| Crystal | Symmetry | System | Functional | Computed band gap [eV] |
|---|---|---|---|---|
| (001) InPd2Sb surface | P2_1/c, #14 | t_film = 6.1 Å | HSE06 | 0.00 |
| NiTi2 | Cmcm, #63 | - | HSE06 | 0.00 |